Computed values

Within LAK ΔSCF on r2SCAN geometries, the O atom (of those within 4 Å) whose 1s level changes most at an O vacancy holding one H (charge +1) in amorphous InGaZnO₄ (a-InGaZnO₄) (remark: not checked against measurements; a learned potential made the glass; without the cell's charged background, about 0.2 eV higher per unit of positive charge; some sites aren't minima in HSE06; some sites include a lasting rearrangement of the glass) is found to have an O 1s core-level shift (CLS) from the mean O 1s binding energy of the defect-free film, averaged over the 3 sites with 1 In and 3 Zn nearest neighbours of 0.10 eV.